DFT results

Compound, Symmetry, Functional, Formation energy from the elements [eV/atom]
KNaMg2As2, "P4mm, No. 99", optB88-vdW, -0.77
Sc2InAlN4, "P3m1, No. 156", r²SCAN, -1.32
Si3Sb4, "Fd-3m, No. 227", SCAN, 0.45
Mn3Pd, "Pm-3m, No. 221", GGA-PBEsol, 0.14